Computed values

reaction Mo(s) + MoO2I2(g) → MoI2(s) + MoO2(s) | rev-vdW-DF2 (remark: this method missed its lab check, putting depositions too far uphill) | ΔEel for the reaction: -2.69 eV | free energy of reaction, ΔGr, at 200 °C and a partial pressure of 1 bar for each gas: -1.48 eV | free energy of reaction, ΔGr, at 300 °C and a partial pressure of 1 bar for each gas: -1.24 eV | free energy of reaction, ΔGr, at 400 °C and a partial pressure of 1 bar for each gas: -1.01 eV
free-standing (011) slab of monoclinic (P21/c) HfO2 with 8 cation layers, 37 Å² surface cell, 3 × (one O swapped for 2 F) on each of the top and bottom faces | r2SCAN on r2SCAN+rVV10 geometries (remark: not checked against measurements) | E_surf (mean of both faces, relative to the crystal and free HF and H2O at 0 K): -0.82 J m-2 | total energy referenced to the monoclinic (P21/c) bulk crystal and isolated HF and H2O at T = 0 K: -239.8 meV per cation | ΔE per O → 2 F exchange vs. the bare slab (HF in, H2O out, negative if favorable): -1.998 eV | vacuum-level difference ΔE_vac between the two sides (absolute value): 0.00 eV
amorphous mixed oxide of indium, gallium and zinc in the atomic proportions 2:1:2, Zn atom (bonded to 3 O and 1 H; to 4 O without the defect; 1.75 Å from the defect) at an O vacancy holding one H (charge -1; as H on metal; the missing O was bonded to 2 Ga and 1 Zn; nearest metals Zn at 1.7 Å, Ga at 1.8 Å, Ga at 2.6 Å, Zn at 2.9 Å and In at 3.2 Å) | r2SCAN meta-GGA (remark: such values missed their lab check; a learned potential made the glass; it may ionize in a larger cell; metals trap two of the electrons, and in HSE06 such forms are almost never as stable as charge +1; includes a lasting rearrangement of the glass) | ⁶⁷Zn quadrupolar coupling constant C_Q: 13.6 MHz | EFG asymmetry parameter η: 0.34
SiMe3F adsorbed on Si(100)-(2×1), with one Cl on each dimer atom, intact molecule, surface coverage 0.85 nm^-2 | RPBE-D3//r2SCAN+rVV10 (remark: not checked against measurements) | binding energy to the surface (negative if bound): -0.26 eV
amorphous Ta2O5, one N2 molecule, at one cell's lowest site, centred 2.55 Å from the nearest atom of the undisturbed glass, closest contact N to Ta 2.50 Å | PBE0-D3(BJ) on r2SCAN+rVV10 geometries (remark: not checked against measurements; a learned potential made the glass) | incorporation energy relative to the isolated gas species (negative if bound): 0.22 eV
bare Ru(0001), N atom (in C8H24N4Ta; bonded to 2 C and Ta; N-C 1.44 Å, N-Ta 2.07 Å) of reacted Ta(NMe2)5 (split into C8H24N4Ta (on Ru) and C2H6N (on Ru)), coverage 0.99 per nm² | r2SCAN ΔSCF on r2SCAN+rVV10 geometries (remark: not checked against measurements; other products may be lower; the hole is probably overscreened in this small cell; a charge-transfer final state, so the main line may lie higher) | N 1s photoemission binding-energy shift ΔEb from N bonded to 2 C and Ta in gas-phase PDMAT (averaged over the molecule's inequivalent atoms of this type), corrected by adding the surface's pre-adsorption work function: 0.16 eV | final-state (screening) part of the N 1s shift (relative to N bonded to 2 C and Ta in gaseous Ta(NMe2)5, the mean over its unlike such atoms, after adding the adsorbate-free surface's work function): -1.61 eV
a-InZnO (In:Zn = 1:3), Zn atom (bonded to 4 O; to 3 O without the defect; 2.53 Å from the defect) at interstitial H (charge -1; as a hydroxyl; nearest metals Zn at 2.2 Å, In at 2.4 Å, Zn at 2.5 Å, In at 2.6 Å and Zn at 2.6 Å) | LAK on r2SCAN geometries (remark: such values missed their lab check; a learned potential made the glass; it may ionize in a larger cell; metals trap two of the electrons, and in HSE06 such forms are almost never as stable as charge +1; includes a lasting rearrangement of the glass) | ⁶⁷Zn quadrupolar coupling constant C_Q: -25.1 MHz
orthorhombic ZrSi2 (space group Cmcm), Si_i, interstitial void site, not a split interstitial, lowest-energy configuration found | PBEsol + dilute-defect thermodynamics (remark: not checked against measurements) | apparent defect formation energy at 300 °C, stoichiometric composition: 2.93 eV | Arrhenius formation energy at 300 °C in Si-rich material (0.2 at.% excess Si): 2.33 eV | Arrhenius formation energy at 300 °C in Zr-rich material (0.2 at.% excess Zr): 4.19 eV
gas-phase ion-pair formation e⁻ + AlH2Ph → AlHPh⁺ + H⁻ + e⁻ | B2GP-PLYP-D3(BJ)//ωB97X-D3(BJ) (remark: not checked against measurements) | thermochemical reaction threshold ΔE(0 K): 9.44 eV
O vacancy in the near-interface region of amorphous Al2O3 on (001)-oriented bixbyite In2O3, interface 2, depth 1.9 Å into a-Al2O3, 3 aluminum neighbors | TASK (remark: one site in one model; one charge is only metastable; a lower structure may be missing; the same calculation in HSE06 missed its lab check) | charge-transition level (+2/+1) above the valence band edge of bixbyite In2O3: 4.49 eV | charge-transition level (+2/0) above the valence band edge of bixbyite In2O3: 3.95 eV
interstitial H in amorphous Ga-Zn oxide (Ga:Zn = 1:1), charge +1, as a hydroxyl whose O is bonded to Ga at 1.86 Å, Zn at 1.97 Å, with the next O 1.75 Å from H | r2SCAN meta-GGA (remark: a learned potential made the glass; this method's wavenumbers just missed their lab check) | harmonic O-H stretching frequency: 3292 1/cm | d(O–H): 0.986 Å | q_Bader(H): 0.62 e
amorphous mixed oxide of indium, gallium and zinc in the atomic proportions 3:1:1, O atom (bonded to 2 In and 1 Ga; 3.73 Å from the defect) at an O vacancy holding two H (charge +2; as one H on metal and a hydroxyl; the missing O was bonded to 2 In and 2 Zn; nearest metals In at 2.0 Å, Zn at 2.2 Å, In at 2.4 Å, Zn at 2.7 Å and Zn at 3.1 Å) | LAK on r2SCAN geometries (remark: such values missed their lab check; a learned potential made the glass) | nuclear quadrupole coupling constant C_Q of ¹⁷O: 5.50 MHz
amorphous In-Ga oxide (In:Ga = 2:1), Ga atom (neighbours O at 1.82, 1.86 and 1.96 Å; nearest metal In at 2.84 Å; 2.68 Å from the defect) with the most spin in its sphere at an O vacancy holding one H (charge 0; as H on metal; the missing O was bonded to 2 In and 1 Ga; nearest metals In at 1.9 Å, In at 2.0 Å, Ga at 2.7 Å, In at 3.4 Å and In at 3.6 Å) | LAK on r2SCAN geometries (remark: a learned potential made the glass; it may ionize in a larger cell; this form is never the stable one in HSE06) | l = 0 component of the spin population in the atom's PAW augmentation sphere: 0.120 electrons | atomic p spin population (PAW sphere): 0.125 electrons | d-orbital spin population in the atom's PAW sphere: 0.007 electrons
amorphous TiO2 surface with an OH density of 4.1 nm⁻², MoCl5 adsorbed on a full inhibitor layer of butylphosphonic acid (bound by BuPO3H2 + OH* → PC4H10O3* + H2O; 3.4 per nm²), less one molecule per cell,, simulation cell cross-section 1.46 nm² | r2SCAN+rVV10 (remark: not checked against measurements; one patch of a glass that a learned potential made; the reference layer relaxed to a lower form) | non-dissociative adsorption energy (negative if bound): -1.22 eV
the gas-phase dissociative ionization e⁻ + MoH4 → MoH3 + H⁺ + 2 e⁻ | r2SCAN-D4//ωB97X-D3(BJ) (remark: not checked against measurements) | thermochemical reaction threshold ΔE(0 K): 16.10 eV
surface reaction CNH(a) → CN(a) + H(a) on the Si termination of TiSi(210) (unit cell axes b < c < a) | harmonic transition-state theory on optB88-vdW//rev-vdW-DF2 (remark: the same calculation in rev-vdW-DF2 missed its lab check on barriers) | log10 kf(200 °C) in s⁻¹: 4.7 | log10 kf(300 °C) in s⁻¹: 6.3 | log10 kf(400 °C) in s⁻¹: 7.5 | log10 of the reverse rate constant in s⁻¹ at 300 °C, per site at unit coverages: 4.8